A sulfur substitutional on carbon paired with the fluorine interstitial in 4H-CSi (4H polytype, charge 0, spin 1/2, on the hexagonal site of C, about Cs symmetry, nucleus: C with 4 Si at 1.84 to 1.88 Å, 1.84 Å from the atom with the most spin) was studied in HSE06 (remark: probably depends on the cell's size), where its smallest-magnitude principal value of the ¹³C hyperfine tensor equals 48.1 MHz, its intermediate-magnitude principal value of the ¹³C hyperfine tensor equals 48.4 MHz, its principal ¹³C hyperfine coupling constant of largest magnitude equals 50.1 MHz and its core-polarization contribution to the ¹³C isotropic hyperfine coupling constant equals 1.46 MHz.

Substitutional boron paired with substitutional magnesium in C (space group Fd3̄m) (charge +1, spin 1, about C3v symmetry, nucleus: C with 4 C at 1.50 to 1.56 Å, 1.5 Å from the atom with the most spin, mean of 6 alike) was studied in HSE06, where its smallest-magnitude principal value of the ¹³C hyperfine tensor equals -2.90 MHz, its intermediate-magnitude principal value of the ¹³C hyperfine tensor equals -6.84 MHz, its principal ¹³C hyperfine coupling constant of largest magnitude equals -7.77 MHz and its core-polarization contribution to the ¹³C isotropic hyperfine coupling constant equals -0.50 MHz.